With r²SCAN, we obtain for monoclinic Sr₃Zn₄Ge₂ in C2/m a bulk modulus of 46 GPa.
Calculations on LuCu6O8 in Fm-3m with r²SCAN yield a bulk modulus of 147 GPa.
With r²SCAN, we obtain for tetragonal ScMg₂Zr₂ in I4/mmm a bulk modulus of 64 GPa.
With r²SCAN, we obtain for cubic MgRhCuSn in F4̄3m a bulk modulus of 129 GPa.
With r²SCAN, we obtain for rhombohedral SrLaON in R3m a bulk modulus of 104 GPa.
Calculations on cubic Sr₃SnN in Pm3̄m with r2SCAN+rVV10 yield a bulk modulus of 47 GPa.
With r²SCAN, we obtain for CaIrIn5 in P4/mmm a bulk modulus of 68 GPa.
Calculations on tetragonal YSc₂Al₃ in P4/mmm with r²SCAN yield a bulk modulus of 75 GPa.
Calculations on monoclinic copper(II) metavanadate in C2/c with r²SCAN yield a bulk modulus of 68 GPa.
Calculations on orthorhombic Hf₃TaC₄ in Cmmm with r²SCAN yield a bulk modulus of 270 GPa.
With r²SCAN, we obtain for trigonal Sc₃RhIr₂ in P3̄m1 a bulk modulus of 170 GPa.
Calculations on cubic Ti₃Ta₃N in Fd3̄m with r²SCAN yield a bulk modulus of 171 GPa.
With r²SCAN, we obtain for tetragonal Hf₂RhCu in P4/mmm a bulk modulus of 165 GPa.
With r2SCAN+rVV10, we obtain for monoclinic ammonium heptafluoroprotactinate(V) in P2₁/c a bulk modulus of 40 GPa.
Calculations on tetragonal V₂AuSn in I4/mmm with r²SCAN yield a bulk modulus of 126 GPa.
Calculations on PdPtGe2 in Pmn21 with r²SCAN yield a bulk modulus of 148 GPa.
Calculations on tetragonal Sc₄Ru₃Ir in I4/mmm with r²SCAN yield a bulk modulus of 159 GPa.
Calculations on monoclinic C₃₂H₂₀Cl₄Cu₂N₂O₈ in C2/m with r2SCAN+rVV10 yield a bulk modulus of 13 GPa.
With r²SCAN, we obtain for Chevrel-phase SmMo₆S₈ a bulk modulus of 94 GPa.
Calculations on Mn3NbO8 in Cc with r2SCAN+U yield a bulk modulus of 128 GPa.
Calculations on orthorhombic V₃Sn in Cmcm with r²SCAN yield a bulk modulus of 116 GPa.
Calculations on Ca2AgZn in Amm2 with r²SCAN yield a bulk modulus of 36 GPa.
Calculations on BaAg2SnSe2S2 in C2 with r2SCAN+rVV10 yield a bulk modulus of 38 GPa.
Calculations on orthorhombic CaGe₂O₅ with r²SCAN yield a bulk modulus of 167 GPa.
With r²SCAN, we obtain for orthorhombic LaNi₃Pt₂ in Cmmm a bulk modulus of 168 GPa.
Calculations on orthorhombic C₆H₁₂CuN₂O₈ in Fdd2 with r2SCAN+rVV10 yield a bulk modulus of 28 GPa.
Calculations on tetragonal K₂NaMnF₆ in I4/mmm with r2SCAN+U yield a bulk modulus of 50 GPa.
Calculations on monoclinic MgMnCl₆ in C2 with r2SCAN+U+rVV10 yield a bulk modulus of 19 GPa.
With r²SCAN, we obtain for orthorhombic Eu₂BiS₄ in Pnma a bulk modulus of 63 GPa.
With r²SCAN, we obtain for Ti5O in C2/c a bulk modulus of 145 GPa.
Calculations on orthorhombic CsPaTeO₆ in Imma with r²SCAN yield a bulk modulus of 96 GPa.
With r²SCAN, we obtain for orthorhombic CoGaAl in Pnma a bulk modulus of 115 GPa.